Within PBEsol, Cu self-diffusion along the coincidence interface of Cu(111) with C-terminated 3C-SiC(-1-1-1) (matched at 13:9 surface cells, rotated by 13.9°, SiC strained by -1.4% and -1.4%) (remark: the same calculation in r2SCAN missed its lab check; an idealized interface; may depend on the cell's width) is found to have an E$_m$(Cu_i) along [$\bar{1}$01], self-interstitial of 0.52 eV and an E$_m$(Cu_i) along [1$\bar{2}$1], self-interstitial of 0.52 eV.